We ran r²SCAN on a (100) slab of RhAlF6 (Fm-3m) and found that its surface energy γ is 0.71 J/m2.
When AlNi2NaO6 (Cc) is calculated with r²SCAN+U+rVV10, the density is 3.92 g cm⁻³ and the energy relative to competing phases is 21 meV per atom.